DFT results

decomposition of the NH adsorbate to H and N adatoms on mixed Al/Ir-terminated IrAl(110); harmonic transition-state theory on optB88-vdW//rev-vdW-DF2 (remark: the same calculation in rev-vdW-DF2 missed its lab check on barriers); log10 k$_{fwd}$ (s⁻¹) at 200 °C: -1.9; log10 k$_{fwd}$ (s⁻¹) at 300 °C: 0.8; log10 k$_{fwd}$ (s⁻¹) at 400 °C: 2.7; 300 °C reverse rate constant per site at unit coverages, log10(k/s⁻¹): 2.6
amorphous indium gallium oxide with an atomic In:Ga ratio of 3:1, Ga atom (bonded to 4 O; 3.16 Å from the defect) at an O vacancy holding one H (charge +1; as H on metal; the missing O was bonded to 3 In and 1 Ga; nearest metals In at 2.1 Å, In at 2.4 Å, In at 2.5 Å, Ga at 3.2 Å and Ga at 3.4 Å); r²SCAN (remark: such values missed their lab check; a learned potential made the glass; includes a lasting rearrangement of the glass; the sign means little, as η is near 1); C_Q(⁷¹Ga): -14.7 MHz; asymmetry parameter of the nuclear quadrupole interaction: 0.96
initially clean, siloxane-terminated α-quartz SiO$_2$(0001) surface after adsorption of 2.8 HCl molecules per nm², 1.44 nm² cell; r2SCAN+rVV10 (remark: a rebuilt layer, which a real surface needn't reach); vacuum potential energy step change from the unmodified surface, relative to the deep-slab potential: -0.12 eV
surface-hydroxylated m-HfO$_2$($\bar{1}$11) (2.3 OH_t and 2.3 OH_br per nm²), surface O atom (bonded to Hf, and to Hf of the adsorbate; level with the adsorbate-free surface's top heavy atom) beside the adsorbed product of the step O-H* + O-Hf(NEtMe)3* → (O)2Hf(NEtMe)2* + HNEtMe (earlier: Hf(NEtMe)4 binds at O-H and loses NEtMe as HNEtMe), coverage 0.76 per nm²; HSE06 ΔSCF on r2SCAN+rVV10 geometries (remark: its lab check passed, but had no case like this; the product may have lower forms); O 1s core-level binding energy (CLBE, from the surface's pre-adsorption vacuum level, aligned to one measured peak): 534.56 eV; O 1s binding energy shift relative to the substrate peak: -0.63 eV
reaction Ru(hfac)* → Ru* + hfac* on Ru(0001), hfac: hexafluoroacetylacetonate; harmonic transition-state theory on r2SCAN+rVV10//rev-vdW-DF2 (remark: the same calculation in rev-vdW-DF2 missed its lab check on barriers; an earlier saddle may be higher); log10 k$_{fwd}$ (s⁻¹) at 200 °C: 9.6; log10 k$_{fwd}$ (s⁻¹) at 300 °C: 10.2; log10 k$_{fwd}$ (s⁻¹) at 400 °C: 10.6; 300 °C reverse rate constant per site at unit coverages, log10(k/s⁻¹): 9.2
Lu-doped wurtzite Al$_{0.67}$Sc$_{0.33}$N with Lu on 16.7% of cation sites, stress-free, one quasi-random Al24Sc16Lu8N48 cell; GGA-PBEsol; static dielectric tensor component ε$_{11}$ = ε$_{22}$ at constant strain (3 ∥ c): 10.72; ε$_∥$(0) for E ∥ c at fixed strain: 17.15
a-In–Ga–Zn–O with cation ratio In:Ga:Zn = 3:1:2, O atom (bonded to 2 In and 1 Zn; to 2 In and 2 Zn without the defect; 2.70 Å from the defect) at an O vacancy holding two H (charge +2; as one H on metal and a hydroxyl; the missing O was bonded to 1 In, 1 Ga and 2 Zn; nearest metals Zn at 1.7 Å, Ga at 2.0 Å, Zn at 2.1 Å, In at 3.0 Å and Ga at 3.4 Å); HSE06 on r2SCAN geometries (remark: such values missed their lab check; a learned potential made the glass; includes a lasting rearrangement of the glass); ¹⁷O quadrupolar coupling constant C_Q: 4.26 MHz
Co(CO)$_4$ adsorbed on the Si-terminated CoSi$_2$(111) surface; detailed balance with unit sticking on optB88-vdW//rev-vdW-DF2 (remark: the same calculation in rev-vdW-DF2 missed its lab check on binding energies); log10 of the thermal desorption rate constant k$_{des}$ in s⁻¹ at 200 °C: 0.8; log10 of the thermal desorption rate constant k$_{des}$ in s⁻¹ at 300 °C: 4.0; log10 of the thermal desorption rate constant k$_{des}$ in s⁻¹ at 400 °C: 6.2